x = 1.75 composition of a-SiOₓ modeled by Si40O70, reaction Si-Si + NH3 → Si-NH2 + H-Si of one molecule with one Si-Si bond, at the bond with the lowest TS energy found by rev-vdW-DF2 on r²SCAN+rVV10 geometries (remark: barely checked against measurements; the glass is a bond-switching model; probably about 0.2 eV too low, to judge by coupled cluster on molecules) → activation barrier (from the molecule's lowest state beside the bond) 1.90 eV
NH2/NH-terminated β-Si3N4(0001) (6.0 NH2 nm⁻², 6.0 NH nm⁻²), band of the bend of SiH bonded to two Cl and N (mixed with the symmetric Si-N stretch of NH bonded to two Si; skeletal bend at SiH bonded to two Cl and N; the lower in wavenumber of 2 such; one mode per cell) at the reacting site after the step N-H* + SiHCl3 → N-SiHCl2* + HCl, simulation cell of 1.5 nm² by rev-vdW-DF2 (remark: not checked against measurements; the product may have lower forms) → infrared intensity (per cell, field normal to the surface) 14 km/mol
amorphous In-Ga-Zn-O (In:Ga:Zn = 2:1:3), Zn atom (bonded to 4 O at 1.90 to 2.02 Å) (the lower in coupling of 2 such), pristine, quenched model 3 by r²SCAN with semicore states (remark: such values missed their lab check; a learned potential made the glass) → quadrupole coupling C_Q of ⁶⁷Zn -21.4 MHz
the reaction AlH(CH3)2* → AlH(CH3)* + CH3* on Al-terminated RuAl(100) precovered with 1.9 dmbd per nm², 1.61 nm² cell, dmbd: 2,3-dimethylbutadiene by harmonic transition-state theory on r²SCAN+rVV10//rev-vdW-DF2 (remark: the same calculation in rev-vdW-DF2 missed its lab check on clean surfaces' barriers) → log10 of the forward rate constant in s⁻¹ (200 °C) 4.0, log10 of the forward rate constant in s⁻¹ (300 °C) 5.6, log10 of the forward rate constant in s⁻¹ (400 °C) 6.7, log10 of the reaction probability per collision from the gas (300 °C, if the layer doesn't block it) 0.0
SiH2I on Si-terminated CoSi2(111) with 5.4 Co atoms per nm² preadsorbed, A = 1.12 nm² by rev-vdW-DF2 (remark: this method missed its lab check on clean surfaces) → formation energy (against SiH4(g), HI(g) and H2(g)) -3.57 eV, change in adsorption energy from the clean surface (positive if weaker) -1.76 eV
α-cristobalite SiO2(101) with 4.9 F per nm², etch step (*O)SiF3 + ClF3(g) → *OClF2 + SiF4(g) (ClF3 breaking the last Si-O back bond; once the site has reacted with 2 HF), 1.63 nm² cell by HSE06-D3(BJ)//r²SCAN+rVV10 with a ωB97M-V cluster correction (remark: r2SCAN+rVV10 missed its lab check on barriers; a higher saddle may lie on the way; a lower path may exist; other bonds change too; the saddle may be that of another motion) → activation barrier (from the adsorbed state) 1.21 eV, transition-state energy (relative to the separated reactants) 0.83 eV, reverse barrier (from the adsorbed products) 1.08 eV, overall barrier (largest rise from any state to a later one, desorption included) 1.21 eV
isolated Nb adatom at the A-type step (square microfacet) of Ag(111) by transition-state theory on RPBE with r²SCAN+rVV10's prefactor (remark: the same calculation in r2SCAN+rVV10 missed its lab check on barriers; the adatom is metastable, as it's lower once it enters or rearranges the surface; only a scale, as the barrier is under 3 kT) → rate per path of hopping on the terrace (25 °C) 2e+11 s⁻¹, rate per path of hopping on the terrace (100 °C) 2.8e+11 s⁻¹, rate per path of hopping on the terrace (250 °C) 4e+11 s⁻¹, rate per path of hopping on the terrace (400 °C) 4.9e+11 s⁻¹
diamond-cubic germanium, Bi-P pair (Bi_Ge–P_Ge), at the measured lattice, charge +1, spin 1/2, about Cs symmetry, nucleus: Ge with 4 Ge at 2.44 to 2.45 Å, 10.46 Å from the atom with the most spin, mean of 2 alike by HSE06 hybrid DFT (remark: this charge is never the stable one) → net spin on the atom (in its Voronoi cell) 0.011 electrons, net s spin on the atom (in its PAW sphere) 0.003 electrons, net p spin on the atom (in its PAW sphere) 0.003 electrons
atomic silicon on the stepped (211) surface of rhodium, Si coverage 1.4 atoms/nm², lowest-energy site by rev-vdW-DF2 (remark: this method missed its lab check on pure metals) → adsorption energy (Si taken from solid Si, negative if exothermic) -2.23 eV
reaction CN* → C* + N* on Al/Cu-terminated θ-CuAl2(101) by harmonic transition-state theory on RPBE//rev-vdW-DF2 (remark: the surface itself rearranges; the saddle has no imaginary mode on a rigid slab) → log10 of the backward rate constant in s⁻¹ (300 °C, per site at unit coverages) -5.0
a-SiOCN containing 11 at.% H (Si40O40N18C10H14 cell), reaction Si-C + H2S → Si-SH + H-C of one molecule with one Si-C bond, for one typical 1.88 Å Si–C bond, with the attacked Si bonded to 2 O, 1 N and 1 C, and the leaving C to 4 Si at 105°, 111° and 122° to the bond by transition-state theory on r²SCAN+rVV10 (remark: not checked against measurements; the glass is a bond-switching model; no tunnelling or back reaction) → log10 of the prefactor in s⁻¹ (including the zero-point term, 25 °C) 13.1, log10 of the rate constant in s⁻¹ (once the molecule is beside the bond, 400 °C) -8.9, log10 of the rate per bond in s⁻¹ (in equilibrium with the gas at 1 bar, 400 °C) -13.5, log10 of the prefactor in s⁻¹ (including the zero-point term, 400 °C) 12.4, log10 of the rate constant in s⁻¹ (once the molecule is beside the bond, 900 °C) 0.0, log10 of the rate per bond in s⁻¹ (in equilibrium with the gas at 1 bar, 900 °C) -5.5
monoclinic ZrO2 (P21/c), Cl on O's site next to Ga on Zr's site, charge +1, spin 1/2, on the O site with 3 Zr at a mean 2.09 Å, about C1 symmetry, nucleus: O with 1 Ga at 2.07 Å and 3 Zr at 2.26 to 2.30 Å, 2.63 Å from the atom with the most spin by r²SCAN on HSE06 geometries (remark: this charge is never the stable one) → quadrupole coupling eQVzz/h of ¹⁷O -2.40 MHz, net spin on the atom (in its Voronoi cell) 0.025 electrons
AlN(10-10) with 1 ML OH atop surface Al and 1 ML H atop surface N (one per site), band of the antisymmetric Al-N stretch of NH bonded to three Al (one mode per cell) at the reacting site after the step O-H* + HfCl4 → O-HfCl3* + HCl, simulation cell of 0.9 nm² by r²SCAN+rVV10 (remark: not checked against measurements; the product may have lower forms) → infrared intensity (per cell, field normal to the surface) 1.4 km/mol
zirconium disilicide (ZrSi2) (No. 63), V_Zr–Cl complex by RPBE on rescaled r²SCAN geometries (remark: not checked against measurements) → log10 of the vacancies per host atom needed to trap half of the Cl (100 °C) -30.3, log10 of the vacancies per host atom needed to trap half of the Cl (400 °C) -16.9, log10 of the vacancies per host atom needed to trap half of the Cl (800 °C) -10.7
MoF6 on an aminated monoclinic HfO2(001) slab with 3.8 bridging NH2 and 3.8 bridging OH per nm², coverage 0.95 × 10¹⁴ cm⁻², molecular state by ωB97M-V//r²SCAN+rVV10 (remark: not checked against measurements; the surface is metastable, as it has a lower form; at best metastable, as a reacted form is lower in r2SCAN+rVV10) → adsorption energy (negative if bound) -1.39 eV
tin at the (10-13)[1-210] symmetric tilt grain boundary in hcp ruthenium, lowest-energy site, one solute atom per 0.67 nm² by r2SCAN meta-GGA → shortest Sn-Ru distance from the solute 2.78 Å, Bader charge of the Sn solute 0.58 e, Voronoi volume of the Sn solute 15.8 Å³
α-quartz germania (No. 152), P-vacancy pair (P_Ge–V_O), charge -1, atom: O with 1 P at 1.48 Å, part of the defect by r²SCAN ΔSCF (remark: such values missed their lab check) → core-level O 1s binding-energy shift (relative to the perfect crystal) -1.38 eV, initial-state part of the O 1s shift (relative to the perfect crystal) -1.66 eV, final-state (screening) part of the O 1s shift (relative to the perfect crystal) 0.28 eV
initially bare NiSi(010), in the setting Pnma, whose b is the shortest axis, after adsorbing 0.9 S per nm², 1.13 nm² cell by RPBE//r²SCAN+rVV10 (remark: a rebuilt layer, which a real surface needn't reach; the starting surface has a lower form) → work function 4.71 eV, change in work function from the unmodified surface 0.16 eV
wurtzite GaN (P63mc), Mn on Ga's site next to a vacancy of N, charge +2, spin 3/2, about Cs symmetry, nucleus: Ga with 3 N at 1.89 to 1.90 Å, 3.48 Å from the atom with the most spin, mean of 2 alike by HSE06 hybrid DFT (remark: may be spin-contaminated; the isotropic part lacks core polarization) → principal ⁶⁹Ga hyperfine value (smallest in size) -15.9 MHz, principal ⁶⁹Ga hyperfine value (middle in size) -16.4 MHz, principal ⁶⁹Ga hyperfine value (largest in size) -41.7 MHz
rutile titanium dioxide (No. 136), Mn substituting for Ti (Mn_Ti), charge -2, spin 5/2, about D2h symmetry, nucleus: O with 2 Ti at 1.85 to 1.88 Å and 1 Mn at 2.11 Å, 2.11 Å from the atom with the most spin, mean of 4 alike by HSE06 hybrid DFT → principal ¹⁷O hyperfine value (smallest in size) -6.08 MHz, principal ¹⁷O hyperfine value (middle in size) -6.13 MHz, principal ¹⁷O hyperfine value (largest in size) -8.50 MHz, core-polarization part of the isotropic ¹⁷O hyperfine coupling 0.26 MHz
Se(NiPr2) + Cl⁻ channel of DEA to gaseous SeCl(NiPr2) by PBE0-D3(BJ)//ωB97X-D3(BJ) (remark: not checked against measurements) → thermochemical threshold energy at 0 K -0.98 eV
gaseous BH2(NEtMe), name: (ethylmethylamino)borane by binary-encounter-Bethe (BEB) theory on G0W0 levels//ωB97X-D3(BJ) (remark: this method missed its lab check) → peak total electron-impact ionization cross section 13.7 Å²
α-AlF3(01-12) at its sixfold site, reaction Al* + 3 F* + HCl(g) → Al vacancy + AlF2Cl(g) + HF(g) at a top Al atom (originally bonded to 6 F), 1.92 nm² cell by HSE06-D3(BJ)//r²SCAN+rVV10 (remark: r2SCAN+rVV10 missed its lab check on which materials etch) → overall reaction energy per atom removed 5.46 eV
slab model of the tetragonal Hf0.5Zr0.5O2 (101) surface (P42/nmc, free-standing, 3 cation layers), 3.6 × 3.6 × 5.2 Å cell setting, Hf/Zr ordered in alternate layers, 4 O removed per 45 Å² of each surface and 2 F added per atom removed by r²SCAN+rVV10 (remark: not checked against measurements; it may have no barrier to the lower form; only metastable) → mean cation Bader charge in cation layer 1 (counted from the face with the higher vacuum level) 2.73 e, mean cation Bader charge in cation layer 2 (counted from the face with the higher vacuum level) 2.69 e, mean cation Bader charge in cation layer 3 (counted from the face with the higher vacuum level) 2.73 e